In4NSb3 in P-4m2 by WC -> density of states within about 0.2 eV of the Fermi energy 0.214 states/eV per atom